Au2Ag3Ba8 [Cmmm] by r2SCAN meta-GGA -> worst-axis ρ_0λ 31.1 ×10⁻¹⁶ Ω m², transport spin polarization 7 %
SrLa3Zn4 [P4/mmm] by r2SCAN meta-GGA -> worst-axis ρ_0λ 20.0 ×10⁻¹⁶ Ω m², transport spin polarization -1 %
VNb5Sb2 [P-4m2] by r2SCAN meta-GGA -> worst-axis ρ_0λ 34.9 ×10⁻¹⁶ Ω m²
Cu5ScY4 [P4/mmm] by r2SCAN meta-GGA -> worst-axis ρ_0λ 19.1 ×10⁻¹⁶ Ω m²
CuGa2Se4 [I-42m] by r2SCAN meta-GGA -> worst-axis ρ_0λ 42.3 ×10⁻¹⁶ Ω m²
Sr2Pd3AuGa4 [P-4m2] by r2SCAN meta-GGA -> worst-axis ρ_0λ 24.9 ×10⁻¹⁶ Ω m²
SnRh5Sc2Ge2 [P4/mbm] by r2SCAN meta-GGA -> worst-axis ρ_0λ 59.6 ×10⁻¹⁶ Ω m²
CaLaCu2O5 [P4/mmm] by r2SCAN meta-GGA -> worst-axis ρ_0λ 275 ×10⁻¹⁶ Ω m²